Computed values

Within r2SCAN+rVV10, a short-circuited Ir(111)/Hf0.5Zr0.5O2(111)/Ir(111) capacitor with the film in the ferroelectric Pca2_1 phase (6 cation planes thick, ordered alloy, fcc Ir strained to fit the film, abrupt single-domain model, polarization counted from cubic fluorite, with 1/2 H added for each outermost cation at its top interface, polarized away from the top interface, at the interface that the polarization points away from) (remark: not checked against measurements) is found to have a number of contacts per unit area between film H and electrode Ir atoms of 4.4 per nm², a shortest distance from a film hydrogen atom to an electrode iridium atom of 1.58 angstrom, an average H–Ir contact length (H in the film, Ir in the electrode) of 1.59 angstrom, a number of contacts per unit area between film O and electrode Ir atoms of 6.6 per nm², a shortest distance from a film oxygen atom to an electrode iridium atom of 2.00 angstrom and an average O–Ir contact length (O in the film, Ir in the electrode) of 2.10 angstrom.